CaCu5-type SrCu5 (space group P6/mmm) was studied in TASK (remark: not checked against measurements), where its ballistic conductance per area (across the (0001) plane) equals 0.864 ×10¹⁵ S/m², its ballistic conductance per area (across the (10-10) plane) equals 0.526 ×10¹⁵ S/m², its ballistic conductance per area (across the (11-20) plane) equals 0.548 ×10¹⁵ S/m², its ballistic conductance per area (across the (10-11) plane) equals 0.779 ×10¹⁵ S/m² and its ballistic conductance per area (mean over all planes) equals 0.676 ×10¹⁵ S/m².
A Si dangling bond (backed by two Si and one Ge, a centre of the Pb family) near the interface of SiO2 on Si0.75Ge0.25(001) strained to Si (0.9 Å into the Si0.75Ge0.25 from interface 1, total charge 0, reaction: Si-H → bare Si + H in a nearby bond) was studied in RPBE + transition-state theory with a kT/h prefactor (remark: one path at one site in one model; more than one step, with one saddle converged; the same calculation in HSE06 missed its lab check), where its log10 of the zero-point-corrected forward rate per second (at 125 °C) equals -15.7 and its log10 of the zero-point-corrected forward rate per second (at 400 °C) equals -3.8.
Within HSE06 on r2SCAN geometries, an O atom (neighbours Zn at 1.83 Å (which has 3 O), Ga at 1.85 Å (4 O), In at 2.30 Å (5 O); 2.68 Å from the defect) at an O vacancy (charge +1; the missing O was bonded to 2 In and 2 Zn; nearest metals In at 1.9 Å, In at 2.3 Å, Zn at 2.3 Å, Zn at 2.4 Å and Zn at 3.4 Å) in a-In–Ga–Zn–O with cation ratio In:Ga:Zn = 1:3:2 (remark: a learned potential made the glass; this form is never the stable one in HSE06) is found to have a net s spin on the atom (in its PAW sphere) of 0.014 electrons and a net p spin on the atom (in its PAW sphere) of 0.033 electrons.
Within rev-vdW-DF2, the dissociation step Mo(HCl)(NH$_{2}$)Cl$_{3}$(ad) → Mo(NH$_{2}$)Cl$_{3}$(ad) + HCl(ad) on β-Mo$_{2}$N(001) with mixed Mo/N termination (remark: this method puts whole depositions too far uphill) is found to have a reaction energy (each species adsorbed separately) of -0.06 eV.
Within PBEsol on HSE06 geometries, the model's 3 O atoms bonded to two In and one Ga in the amorphous InGa3Zn2O8 in a stack of amorphous Al2O3 on amorphous InGa3Zn2O8 (remark: atoms' shifts narrowly missed their lab check; one small model of the interface) is found to have a mean initial-state O 1s binding-energy shift (relative to the mean line inside the amorphous InGa3Zn2O8) of 0.00 eV, a lowest initial-state O 1s binding-energy shift (relative to the mean line inside the amorphous InGa3Zn2O8) of -0.10 eV and a highest initial-state O 1s binding-energy shift (relative to the mean line inside the amorphous InGa3Zn2O8) of 0.19 eV.
Bi on As's site in zinc-blende AlAs (space group F-43m) was studied in DD-RSH-CAM, where its distance from the Bi atom to its nearest neighbour, Al (charge +1) equals 2.64 Å, its displacement of the Bi atom from the lattice site (charge +1) equals 0.06 Å, its distance from the Bi atom to its nearest neighbour, Al (charge 0) equals 2.62 Å and its displacement of the Bi atom from the lattice site (charge 0) equals 0.00 Å.
An In atom (bonded to 5 O at 2.05 to 2.51 Å) in low-density a-InGaZnO$_{4}$ model with ρ = 4.75 g·cm⁻³ (quenched sample no. 1, free of defects) was studied in r2SCAN with semicore states (remark: such values missed their lab check, which had only other elements; a learned potential made the glass; the sign means little, as η is near 1), where its quadrupole coupling C_Q of ¹¹⁵In equals -144 MHz.
the (111) intrinsic stacking fault in a random fcc Al$_{0.917}$Mg$_{0.083}$ alloy (no segregation) was studied in DFT (r2SCAN) (remark: this method missed its lab check), where its fault energy equals 157 mJ/m².
Within transition-state theory on rev-vdW-DF2//r2SCAN+rVV10, the reaction [C5H9O2]* + Hf(NMe2)4 → NMe2* + [C5H9O2]Hf(NMe2)3* (Hf(NMe2)4 = tetrakis(dimethylamido)hafnium) at a full inhibitor layer of pivalic acid (bound by tBuCOOH → C5H9O2* + ½ H2; 3.8 per nm²) on clean (0001) surface of ruthenium (at a gas pressure of 10 Pa, in a 1.57 nm² simulation cell) (remark: not checked against measurements; with estimated vibrations) is found to have a log10 of the rate constant of the reaction from the adsorbed state in s⁻¹ (250 °C) of -14.5.
Within hybrid DFT (HSE06), Fe-doped polar orthorhombic ZrO$_{2}$ (Pca2₁) with Fe on 6.25% of cation sites and charge-compensating vacancies on 1.56% of O sites (no applied stress, one SQS realization with cell contents Zr$_{30}$Fe$_{2}$O$_{63}$) (remark: not checked against measurements) is found to have a lattice constant a of 5.259 Å, a lattice constant b of 5.045 Å and a lattice constant c of 5.081 Å.
Within hybrid DFT (HSE06), the complex formed by a F-for-O substitution and a N-for-O substitution (FO–NO) in theta-Al$_{2}$O$_{3}$ (space group C2/m) (ground-state configuration in each charge state) (remark: a charge isn't stable at this strain; not checked against measurements) is found to have a change in formation energy at +2% biaxial strain in the (001) plane (charge -2, Fermi level at the valence band top) of -406 meV.
An O atom (bonded to 2 In and 2 Zn; 3.08 Å from the defect) at an O vacancy holding one H (charge +1; as H on metal; the missing O was bonded to 2 In, 1 Ga and 1 Zn; nearest metals Ga at 2.0 Å, In at 2.3 Å, In at 2.5 Å, Zn at 2.5 Å and In at 3.4 Å) in a-In–Ga–Zn–O with cation ratio In:Ga:Zn = 5:1:3 was studied in DFT (r2SCAN) (remark: not checked against measurements; a learned potential made the glass; without the cell's charged background, about 0.2 eV higher per unit of positive charge; with the core hole its sign may differ), where its initial-state O 1s binding-energy shift (relative to its element's mean in the defect-free film) equals 0.08 eV and its initial-state O 1s binding-energy shift (relative to the same atom without the defect) equals 0.26 eV.
The (2 2 -1) surface of MoSi2 (C11b structure, unreconstructed, vicinal to (110), second lowest-energy edge termination in PBEsol at midway chemical potentials, whose least coordinated atom is Si with 5 neighbours, stoichiometric) was studied in RPBE on rescaled PBEsol geometries (remark: not checked against measurements), where its surface energy equals 2.12 J/m2.
Within harmonic transition-state theory on RPBE//rev-vdW-DF2, *AlClF → *AlCl + *F on Al$_{3}$Ti(110) (Al-terminated) is found to have a log10 of the forward rate constant in s⁻¹ (200 °C) of 7.2, a log10 of the forward rate constant in s⁻¹ (300 °C) of 8.2, a log10 of the forward rate constant in s⁻¹ (400 °C) of 8.9 and a log10 of the backward rate constant in s⁻¹ (300 °C, per site at unit coverages) of 11.8.
gaseous Co(NH2)(chd) (name: amido(1,3-cyclohexadiene)cobalt) was studied in ωB97M-V//ωB97X-D3(BJ) (remark: not checked against measurements; a ground state's spin is unsure; spin-contaminated), where its vertical ionization energy equals 7.07 eV, its vertical electron affinity equals 0.22 eV and its anion vertical detachment energy equals 1.37 eV.
Within rev-vdW-DF2, a single Cu-for-Si substitution in the terminating Si plane of ZrSi$_{2}$(021) (axes c < a < b) is found to have a height of Cu above the clean surface's top atoms of 0.09 Å, a displacement of Cu from the lattice site of 0.17 Å, a distance from Cu to the nearest Si of 2.37 Å, a distance from Cu to the nearest Zr of 2.87 Å, a Bader charge of Cu of -0.47 e and a largest displacement of a host atom of 0.09 Å.
Within RPBE, molybdenum at the Σ3 (111) coherent twin boundary with a [1$\bar{1}$0] tilt axis in fcc copper (solute coverage 1.51 atoms/nm²) (remark: the same calculation in r2SCAN missed its lab check; the solute's site lies off the boundary plane) is found to have a segregation energy from its most stable site in bulk Cu (negative if bound) (most stable site) of -0.03 eV.
Within scalar-relativistic r2SCAN, an isolated pair of neutral Zr and Cd atoms (lowest electronic state found, spin-unrestricted) is found to have a net number of unpaired spins (0.7 Å apart) of 4, a net number of unpaired spins (0.8 Å apart) of 4, a net number of unpaired spins (0.9 Å apart) of 4, a net number of unpaired spins (1 Å apart) of 4, a net number of unpaired spins (1.1 Å apart) of 4 and a net number of unpaired spins (1.2 Å apart) of 4.
gaseous CHCl2I (name: dichloroiodomethane) was studied in ωB97X-D3(BJ), where its C-H distance equals 1.083 Å, its C-Cl distance (center to ligand) equals 1.755 Å, its C-I distance equals 2.122 Å, its Cl-C-Cl angle equals 111 degrees, its Cl-C-H angle equals 108 degrees and its Cl-C-I angle equals 111 degrees.
Within r2SCAN+rVV10, the etch step (*Ge)(*GeH)(*Si)SiF + HF(g) + H2O(g) → (*GeH)(*Si)SiF2 + *GeH + H2O(g) (HF breaking the Si-Ge back bond, with H2O as the proton's relay) on H-terminated Si$_{0.5}$Ge$_{0.5}$(100)-(2×1) with one H per dimer atom (Si site with initial bond lengths Si–F 1.61 Å, Si–Si 2.36 Å, Si–Ge 2.39 and 2.46 Å, cleavage of the 2.39 Å bond, 1.22 nm² surface cell) (remark: one random arrangement of the alloy; the saddle covers only a later part of the step) is found to have a zero-point correction to the activation barrier (from the adsorbed state) of -0.09 eV and a zero-point correction to the transition-state energy (relative to the separated reactants) of 0.07 eV.
Within r2SCAN+rVV10, AbA/CaC/AbA-stacked 3-layer WSe$_{2}$ (stacking listed bottom to top, anions in uppercase) (remark: not checked against measurements) is found to have a mean electrostatic potential at layer 2's atoms minus layer 1's (from the bottom) of 53.2 mV, an electron transfer upward from layer 1 to layer 2 of -1.50 ×10¹² cm⁻², a mean electrostatic potential at layer 3's atoms minus layer 2's (from the bottom) of -53.2 mV and an electron transfer upward from layer 2 to layer 3 of 1.50 ×10¹² cm⁻².
Within DFT (r2SCAN), an O atom (bonded to 4 Zn; 3.80 Å from the defect) at interstitial H (charge -1; as H on metal; nearest metals Zn at 1.7 Å, Zn at 1.7 Å, Ga at 2.6 Å, Zn at 2.7 Å and Ga at 3.0 Å) in amorphous In-Ga-Zn oxide (In:Ga:Zn = 1:3:6) (remark: not checked against measurements; a learned potential made the glass; usually not the lowest form at this charge; without the cell's charged background, about 0.2 eV higher per unit of positive charge; with the core hole its sign may differ) is found to have an initial-state O 1s binding-energy shift (relative to its element's mean in the defect-free film) of -0.43 eV and an initial-state O 1s binding-energy shift (relative to the same atom without the defect) of -0.02 eV.
Within HSE06-D3(BJ)//r2SCAN+rVV10, tetrakis(dimethylamido)hafnium adsorbed on a full inhibitor layer of acetylacetone (enol) (bound by Hacac + OH* → C5H7O2* + H2O; 2.0 per nm²), less one molecule per cell, on amorphous TiO$_{2}$ with 4.1 OH/nm² (slab cell with a surface area of 1.46 nm²) (remark: not checked against measurements; one patch of a glass that a learned potential made) is found to have a molecular adsorption energy (negative if bound) of -1.86 eV.
Within PBEsol ΔSCF on r2SCAN+rVV10 geometries, a C atom (bonded to 2 H and 2 C) of intact adsorbed CpH on bare Ir(111) (coverage 0.98 per nm²) (remark: its lab check passed, but had no case like this) is found to have a core-level C 1s binding energy (from the Fermi level, calibrated to one measured line) of 284.05 eV.
Within ωB97M-V without VV10//ωB97X-D3(BJ), gaseous GeMe3(SiH3) (name: trimethyl(silyl)germane) is found to have a dipole moment of 0.96 D.
gaseous Mn(MeCp)⁻ (sextet, anion of: (methylcyclopentadienyl)manganese) was studied in ωB97X-D3(BJ), where its Hirshfeld charge on the Mn atom equals -0.32 e, its Hirshfeld charge on the methylcyclopentadienyl ligand equals -0.68 e, its Hirshfeld spin population on the Mn atom equals 4.90 and its Hirshfeld spin population on the methylcyclopentadienyl ligand equals 0.10.
Within transition-state theory on optB88-vdW//r2SCAN+rVV10, the reaction [C6H5N]H* + MoCl5 → [C6H5N]MoCl4* + HCl at a full inhibitor layer of aniline (bound by aniline → C6H6N* + ½ H2; 2.6 per nm²) on clean (110) surface of molybdenum (at a gas pressure of 10 Pa, in a 1.54 nm² simulation cell) (remark: not checked against measurements; each molecule is taken to wait as the bound ion; with estimated vibrations) is found to have a log10 of the reverse rate constant in s⁻¹ (400 °C) of 7.1, a Arrhenius activation energy of desorption of the gaseous product (400 °C) of 0.48 eV, a log10 of the rate constant of desorption of the gaseous product in s⁻¹ (400 °C) of 11.8 and a log10 of the reaction probability per collision (400 °C) of -1.4.
gaseous HfI3 was studied in ωB97M-V//PBE0-D3(BJ), where its ground-state spin multiplicity equals 2.
La-substituted InGaZnO$_{4}$ (R3m, 25% of the Zn sublattice, 3.1×10²¹ cm⁻³) (gallium and zinc occupying different crystal layers, neutral dopant superlattice, r2SCAN cell parameters of the undoped host, SOC excluded) was studied in DFT (r2SCAN) (remark: not checked against measurements), where its dopant scattering potential for electrons (rms matrix element times cell volume, between states 1.12 Å⁻¹ apart and 2.69 eV from the band edge) equals 48 eV Å³.
the reaction PO* → O* + P* on Ni-terminated δ-Ni2Si(100) (axes b < a < c) was studied in harmonic transition-state theory on rev-vdW-DF2 (remark: this method missed its lab check on barriers; the surface itself rearranges), where its log10 of the backward rate constant in s⁻¹ (300 °C, per site at unit coverages) equals 6.8.
Si–O bond cleavage in the silicon oxynitride cluster model Si(NH$_{2}$)(OH)$_{2}$-OSiH$_{3}$ by HF$_{2}$⁻ in aqueous solution (with 3 extra explicit water molecules and 1 M etchant, via an associative route) was studied in ωB97M-V/C-PCM//B3LYP-D4 (remark: this method missed its lab check), where its Gibbs energy of the product complex relative to the separated reactants (25 °C) equals -8.1 kJ/mol.
Within transition-state theory on optB88-vdW//r2SCAN+rVV10 (no better than guessing on published processes), the initial uptake of trichloro(cyclopentadienyl)hafnium after the inhibitor bis(dimethylamino)dimethylsilane (100 Pa; a full layer wherever it stays) on bare Cu(111) versus amorphous HfO2 with 6.7 OH per nm² (precursor at 10 Pa) (remark: r2SCAN+rVV10 missed its lab check on sticking probabilities; first steps on ideal surfaces, not a film's selectivity; one patch of a glass that a learned potential made; the limits are for a further step that takes 1 s or no time; this approach missed its lab check on selectivity; uptake on HfO2 is rough) is found to have a lower limit of log10 of the uptake rate on Cu(111) over that on HfO2 (150 °C) of 1.7, a lower limit of log10 of the uptake rate on Cu(111) over that on HfO2 (250 °C) of -1.4, a lower limit of log10 of the uptake rate on Cu(111) over that on HfO2 (350 °C) of -3.5, a upper limit of log10 of the uptake rate on Cu(111) over that on HfO2 (150 °C) of 10.5, a upper limit of log10 of the uptake rate on Cu(111) over that on HfO2 (250 °C) of 8.9 and a upper limit of log10 of the uptake rate on Cu(111) over that on HfO2 (350 °C) of 7.4.